a-Nb0.25Zr0.23Te0.52O2.125 by r2SCAN+rVV10 (remark: a learned potential made the glass) → density 5.164 g/cm³, Young's modulus of elasticity 60.050 GPa, avg. CN of cations 4.922, bond length (mean) 2.007 angstrom, formation energy per atom (E_form) -2.156 eV atom⁻¹
a-Hf0.84Al0.09Zr0.07O1.955 by r²SCAN (remark: a learned potential made the glass) → static dielectric constant ε0 20.253
a-Si0.48H0.29N0.23 (density 2.464 g/cm³) by r2SCAN+rVV10 (remark: a learned potential made the glass) → harmonic cV at 100 K 0.248 J g⁻¹ K⁻¹, harmonic cV at 150 K 0.416 J g⁻¹ K⁻¹, harmonic cV at 200 K 0.566 J g⁻¹ K⁻¹, harmonic cV at 250 K 0.696 J g⁻¹ K⁻¹, harmonic cV at room temperature 0.804 J g⁻¹ K⁻¹, harmonic cV at 400 K 0.964 J g⁻¹ K⁻¹
amorphous Si95Ba5 oxynitride with 19% N by r2SCAN+rVV10 (remark: a learned potential made the glass) → dielectric constant (electronic part) 2.49, static dielectric constant ε0 5.29
Co0.8P0.2 metallic glass by r²SCAN (remark: a learned potential made the glass) → harmonic cV at 100 K 0.233 J g⁻¹ K⁻¹, harmonic cV at 150 K 0.323 J g⁻¹ K⁻¹, harmonic cV at 200 K 0.373 J g⁻¹ K⁻¹, harmonic cV at 250 K 0.402 J g⁻¹ K⁻¹, harmonic cV at room temperature 0.420 J g⁻¹ K⁻¹, harmonic cV at 400 K 0.440 J g⁻¹ K⁻¹
a-Mg0.39Al0.37Hf0.24O1.425 by r2SCAN+rVV10 (remark: a learned potential made the glass; this method failed its lab check; its conductivities tend to be low) → Allen–Feldman (AF) thermal conductivity at room temperature 1.05 W m⁻¹ K⁻¹, 300 K thermal diffusivity 0.409 mm²/s
a-Hf0.67La0.18Y0.15OxNy (N/(N+O) = 0.24) by r2SCAN with HSE06's shift (remark: a learned potential made the glass) → theoretical optical band gap (Tauc) 3.796 eV, index of refraction (n) for 633 nm light 2.224
amorphous Ti78Hf16Zr6 oxide by r2SCAN+rVV10 (remark: a learned potential made the glass) → density 4.983 g/cm³, Young's modulus of elasticity 137.074 GPa, avg. CN of cations 5.885, bond length (mean) 1.985 angstrom, formation energy per atom (E_form) -3.392 eV atom⁻¹
amorphous Si54Y37Ti9 oxynitride with 17% N by HSE06 (remark: a learned potential made the glass) → theoretical gap with tail states 3.764 eV
a-Si0.63Ba0.2B0.17O1.715 by r2SCAN+rVV10 (remark: a learned potential made the glass) → dielectric constant (electronic part) 2.44, static dielectric constant ε0 6.85
a-Ge22Sb5Se24Te49 by r2SCAN+rVV10 (remark: a learned potential made the glass) → dielectric constant (electronic part) 12.1, static dielectric constant ε0 21.4
a-O0.6Sr0.2Ti0.2, holes trapped by the film itself, mean over sites by r²SCAN (remark: the same calculation in HSE06 failed its lab check; a learned potential made the glass) → E(2+/+) - E_VBM 0.67 eV, E(+/0) - E_VBM 0.26 eV, E(2+/0) - E_VBM 0.47 eV